First-principles data

Nb at the Σ11 (113)[1-10] symmetric tilt grain boundary in bcc Mo, solute on the most highly compressed Mo site, 0.99 nm² of boundary per solute atom
functional: DFT-r2SCAN
remark: this method missed its lab check
segregation energy from a substitutional site in bulk Mo (negative if bound): 0.42 eV